Simulation summary

formula	space group	method	result	measured
PbTe	P63/mmc	r2SCAN+rVV10	electron band mass 1.00 m₀	PbTe (halite, Fm-3m): electron mass 0.21 m_e (density-of-states)
Sm6RuO12	R-3	DFT-r2SCAN	me* in the ab plane 6.8 m₀; me* along c 6.8 m₀	-
MgFe6Sn6	P6/mmm	DFT-r2SCAN	absorption cross section per unit volume of a small sphere in water from 400 to 700 nm 10 μm²/μm³; absorption cross section per unit volume of a small sphere in water from 700 to 1350 nm 4.3 μm²/μm³	-
HfPd2Cu	I4/mmm	DFT-r2SCAN	nearest-neighbour bond length d(Hf–Pd) 2.78 angstrom; nearest-neighbour bond length d(Pd–Cu) 2.78 angstrom	-
LaRh2As	Cmcm	DFT-r2SCAN	absorption cross section per unit volume of a small sphere in water from 400 to 700 nm 13 μm²/μm³; absorption cross section per unit volume of a small sphere in water from 700 to 1350 nm 5.0 μm²/μm³	-
LaSn2	Cmmm	DFT-r2SCAN	formation energy per atom -0.71 eV per atom	-
KNaLiPS4	I-4	DFT-HSE06	calculated minimum direct energy gap 3.81 eV; bandgap calculated with spin–orbit coupling (SOC) 3.79 eV	-
CaSbF5	P21/c	DFT-r2SCAN	bulk/shear modulus ratio 1.96; longitudinal sound velocity vL 3.46 km/s; transverse speed of sound 1.90 km/s; Debye sound velocity vD 2.12 km/s; Debye temp. 259 K; κ_min 0.68 W/mK	-
KAgPo	P4/nmm	r2SCAN+rVV10	atomic volume 31.8 Å3/atom	-
Cs2CuPdO4	Amm2	DFT-r2SCAN	atomic volume 23.1 Å3/atom	-
Rb2WI2Cl4	I4/mmm	r2SCAN+U+rVV10	formation energy per atom -1.40 eV per atom	-
CaAl3Si	I4mm	DFT-r2SCAN	CIELAB lightness L* 81; CIELAB a* -4; colour coordinate b* 2; C* (CIELAB color) 5	-